First-principles data

cesium magnesium silver selenide (CsMgAgSe₂) [C2/m], neutral point defect Ag_Mg, 30-atom cell, from the pure elements by PBEsol+D3(BJ) (remark: doubtful: it includes the strain energy of another functional's geometry) -> energy of formation 3.18 eV
strontium lanthanum silver germanide (SrLaAg₂Ge₂) [P-3m1] by HSE06 -> mean density of states in a window of roughly ±0.4 eV centred on E_F 0.511 states/eV per atom
Zr3TiB2 [Cm] by optB88-vdW -> volume 15.9 A^3/atom
lanthanum zinc aluminum silicide (La₃ZnAl₃Si₂) [P-62m], (10-10)-oriented surface, 12.5 Å film by r2SCAN -> surface energy σ 1.00 J/m^2
Ni-Au compound Ni₃Au [I4/mmm] by PBEsol+DMFT -> maximum PM-phase persistent d-shell moment 0.381 μ_B, instantaneous d-shell moment (maximum over sites) 1.027 μ_B
Ca2CrSbO6 [P21/c], (010) surface, 11.0 Å film by HSE12s -> electron affinity (EA) 4.36 eV
Al4Zr2C5 [R-3m], Mo substituting for Zr, 1 in 6 by SevenNet-0 (machine-learned potential) -> energy of substitution 2.22 eV
wurtzite magnesium selenide, point defect Bi_Se, 1 in 36 by HSE06+SOC -> computed largest energy gap near the Fermi level 1.120 eV, net magnetic moment of the simulation cell (spin only) 1.002 μ_B, maximum local spin moment 0.316 μ_B, magnitude of the largest atomic orbital magnetic moment 0.311 μ_B [measured: undoped MgSe (zinc blende, F-43m): band gap 4.05 eV (300 K)]